Simulation summary

NaCl (Fm3̄m) (in shear on (110) along [1-10], other stresses relaxed) was studied in r2SCAN (remark: not checked against measurements; in r2SCAN an instability sets in before the peak), where its engineering shear strain at the peak stress equals 21 %.